{"formula": "am-SiO2 with a surface concentration of 4.1 Si-CH3 moieties per nm²", "case": "O atom (in a molecule with no bond to the surface; bonded to C and Si; one of 3 alike) of intact adsorbed (3-aminopropyl)triethoxysilane, coverage 0.69 per nm²", "xc": "r²SCAN on r²SCAN+rVV10 geometries", "remark": "one small patch, and a learned potential made the glass", "Bader effective charge of oxygen in the ground state [e]": -1.40, "Bader charge of O with the core hole (hole charge included) [e]": -0.79, "adsorbate's uptake of Bader electrons in response to core ionisation (overstates the charge transfer)": 0.05, "highest minus lowest initial-state O 1s core-level shift (CLS) among like atoms [eV]": 0.07}
{"formula": "clean a-Al2O3 slab", "case": "surface O atom (bonded to 2 Al, and to Al of the adsorbate; 0.1 Å above the adsorbate-free surface's top heavy atom; one of 2 alike) beside reacted AlMe3 (split into C2H6Al (on Al and O) and CH3 (on Al)), coverage 0.90 per nm²", "xc": "r²SCAN on r²SCAN+rVV10 geometries", "remark": "one small patch, and a learned potential made the glass; other products may be lower", "Bader effective charge of oxygen in the ground state [e]": -1.67, "Bader charge of O with the core hole (hole charge included) [e]": -0.94}
{"formula": "monoclinic HfO2", "case": "As_O, charge +1, on the O site with 3 Hf at 2.04 to 2.14 Å", "xc": "DFT-r2SCAN", "net atomic charge from Bader analysis for one O atom 3.8 Å from the center of the defect [e]": -1.34, "net atomic charge from Bader analysis for one O atom 4.0 Å from the center of the defect [e]": -1.34, "net atomic charge from Bader analysis for one O atom 4.2 Å from the center of the defect [e]": -1.33, "net atomic charge from Bader analysis for one O atom 4.3 Å from the center of the defect [e]": -1.34, "net atomic charge from Bader analysis for one O atom 4.5 Å from the center of the defect [e]": -1.34}
{"formula": "InGaZnO4", "sg": "P2/m, no. 10", "case": "Se_O, Ga and Zn ordered in rows, charge 0, on the O site with 1 Ga at 1.94 Å and 3 In at 2.21 to 2.23 Å", "xc": "DFT-r2SCAN", "net atomic charge from Bader analysis for one O atom 4.2 Å from the center of the defect [e]": -1.31, "net atomic charge from Bader analysis for one O atom 4.6 Å from the center of the defect [e]": -1.30, "net atomic charge from Bader analysis for one O atom 5.2 Å from the center of the defect [e]": -1.30, "average partial charge from Bader analysis of 3 oxygen atoms 5.3 Å away from the defect center [e]": -1.30}